First-principles data

## BaCa(O2)2 [P-1]
DFT (r2SCAN) results
wavenumber of the most intense Raman band: 930 1/cm
area percentage of the strongest Raman peak: 47
scattering efficiency per unit path length and solid angle of the strongest Raman peak: 260 ×10⁻⁹ per cm per sr
total Raman scattering efficiency S: 550 ×10⁻⁹ per cm per sr
Tr(ε∞)/3: 3.33